Computed values

Sc2Zr2Co2In5 (P2/m) by r²SCAN → Sc 3d orbital occupancy per atom 1.9, DOS-weighted average of E − EF over occupied Sc 3d states -1.70 eV, Zr 4d orbital occupancy per atom 3.1, DOS-weighted average of E − EF over occupied Zr 4d states -2.11 eV, Co 3d orbital occupancy per atom 7.8, DOS-weighted average of E − EF over occupied Co 3d states -2.01 eV
Nb₃AuSn (P2₁/m) by r²SCAN → Nb 4d orbital occupancy per atom 4.3, DOS-weighted average of E − EF over occupied Nb 4d states -1.94 eV, Au 5d orbital occupancy per atom 9.5, DOS-weighted average of E − EF over occupied Au 5d states -5.11 eV, Sn 5s orbital occupancy per atom 1.3, DOS-weighted average of E − EF over occupied Sn 5s states -8.15 eV
C₁₈H₂₀N₄O₈ (P1̄) by r2SCAN+rVV10 → N 2p orbital occupancy per atom 3.9, band center ε_2p − E_VBM of occupied N states -6.07 eV
C9H10Cl2CuN2 (P-1) by r2SCAN+rVV10 → C 2p orbital occupancy per atom 2.8, band center ε_2p − E_VBM of occupied C states -4.79 eV, Cl 3p orbital occupancy per atom 5.6, band center ε_3p − E_VBM of occupied Cl states -1.36 eV
AgGa₅Se₈ (P4̄2m) by r2SCAN+rVV10 → Ag 4d orbital occupancy per atom 9.8, band center ε_4d − E_VBM of occupied Ag states -3.34 eV, Ga 4s orbital occupancy per atom 1.0, band center ε_4s − E_VBM of occupied Ga states -7.78 eV, Ga 4p orbital occupancy per atom 1.7, Se 4p orbital occupancy per atom 4.5
Mg₅In₄Sn₂ (Pbam) by r²SCAN → In 5s orbital occupancy per atom 1.4, DOS-weighted average of E − EF over occupied In 5s states -5.41 eV, In 5p orbital occupancy per atom 2.6, DOS-weighted average of E − EF over occupied In 5p states -3.16 eV, Sn 5s orbital occupancy per atom 1.6, DOS-weighted average of E − EF over occupied Sn 5s states -7.21 eV
Y₄Au₃Sn (Pmm2) by r²SCAN → Sn 5p orbital occupancy per atom 3.2, DOS-weighted average of E − EF over occupied Sn 5p states -2.25 eV
La2WN4 (Fddd) by r²SCAN → N 2p orbital occupancy per atom 4.0, band center ε_2p − E_VBM of occupied N states -1.94 eV
LaAuSi (Immm) by r²SCAN → Si 3p orbital occupancy per atom 3.1, DOS-weighted average of E − EF over occupied Si 3p states -2.82 eV
Ca₂InOsO₆ (P2₁/c) by r²SCAN → O 2p orbital occupancy per atom 5.1, band center ε_2p − E_VBM of occupied O states -3.54 eV
MnAu₅ (P4/mmm) by r²SCAN → Mn 3d orbital occupancy per atom 5.5, DOS-weighted average of E − EF over occupied Mn 3d states -3.38 eV, Au 5d orbital occupancy per atom 9.8, DOS-weighted average of E − EF over occupied Au 5d states -4.45 eV
Pb₂InBr₅ (P2₁/c) by r2SCAN+rVV10 → Br 4p orbital occupancy per atom 5.4, band center ε_4p − E_VBM of occupied Br states -2.10 eV
Au5In4Ga (P1) by r²SCAN → Au 5d orbital occupancy per atom 9.6, DOS-weighted average of E − EF over occupied Au 5d states -4.88 eV, In 5s orbital occupancy per atom 1.4, DOS-weighted average of E − EF over occupied In 5s states -5.17 eV, In 5p orbital occupancy per atom 1.9, DOS-weighted average of E − EF over occupied In 5p states -3.91 eV
BaSrCuS₃ (Cmcm) by r2SCAN+rVV10 → Ba 5p orbital occupancy per atom 6.0, DOS-weighted average of E − EF over occupied Ba 5p states -12.12 eV, Cu 3d orbital occupancy per atom 9.6, DOS-weighted average of E − EF over occupied Cu 3d states -2.34 eV, S 3p orbital occupancy per atom 5.2, DOS-weighted average of E − EF over occupied S 3p states -1.93 eV
C₁₈H₁₄Cl₄CuN₄O₁₀ (P1̄) by r2SCAN+rVV10 → N 2p orbital occupancy per atom 3.2, band center ε_2p − E_VBM of occupied N states -6.43 eV, H 1s orbital occupancy per atom 0.5, band center ε_1s − E_VBM of occupied H states -7.59 eV, Cl 3p orbital occupancy per atom 5.1, band center ε_3p − E_VBM of occupied Cl states -3.72 eV
Mg3HgS4 (Pmn21) by r²SCAN → Hg 5d orbital occupancy per atom 10, band center ε_5d − E_VBM of occupied Hg states -5.56 eV, S 3p orbital occupancy per atom 5.4, band center ε_3p − E_VBM of occupied S states -1.56 eV
BaCu₂Zn (R3m) by r²SCAN → Ba 5p orbital occupancy per atom 6.0, DOS-weighted average of E − EF over occupied Ba 5p states -14.28 eV, Cu 3d orbital occupancy per atom 9.8, DOS-weighted average of E − EF over occupied Cu 3d states -3.07 eV, Zn 3d orbital occupancy per atom 10, DOS-weighted average of E − EF over occupied Zn 3d states -7.55 eV
Rb3CeP2Se8 (P21/c) by r2SCAN+rVV10 → Rb 4p orbital occupancy per atom 6.0, band center ε_4p − E_VBM of occupied Rb states -11.20 eV, Ce 5d orbital occupancy per atom 1.8, Ce 4f orbital occupancy per atom 1.2, band center ε_4f − E_VBM of occupied Ce states -0.17 eV, P 3p orbital occupancy per atom 2.9
RbMgAsO₄·6H₂O (Pmn2₁) by r2SCAN+rVV10 → As 4p orbital occupancy per atom 1.2, band center ε_4p − E_VBM of occupied As states -3.64 eV, O 2p orbital occupancy per atom 5.1, band center ε_2p − E_VBM of occupied O states -2.61 eV
CaLaY₂Ru (P4/mmm) by r²SCAN → Ru 4d orbital occupancy per atom 7.5, DOS-weighted average of E − EF over occupied Ru 4d states -2.33 eV
Ni9GaAs2 (P4/mmm) by r²SCAN → Ni 3d orbital occupancy per atom 8.9, DOS-weighted average of E − EF over occupied Ni 3d states -2.09 eV, Ga 4s orbital occupancy per atom 1.3, DOS-weighted average of E − EF over occupied Ga 4s states -7.71 eV, Ga 4p orbital occupancy per atom 2.5, DOS-weighted average of E − EF over occupied Ga 4p states -4.45 eV
TiVRuAl (F-43m) by r²SCAN → Al 3p orbital occupancy per atom 2.5, DOS-weighted average of E − EF over occupied Al 3p states -2.53 eV
Y2Ni2Rh5Zn (P4/mbm) by r²SCAN → Y 4d orbital occupancy per atom 2.1, DOS-weighted average of E − EF over occupied Y 4d states -2.71 eV, Ni 3d orbital occupancy per atom 8.8, DOS-weighted average of E − EF over occupied Ni 3d states -2.01 eV, Rh 4d orbital occupancy per atom 8.4, DOS-weighted average of E − EF over occupied Rh 4d states -2.38 eV
RbKNaAs (P3̄m1) by r2SCAN+rVV10 → As 4p orbital occupancy per atom 4.8, band center ε_4p − E_VBM of occupied As states -0.48 eV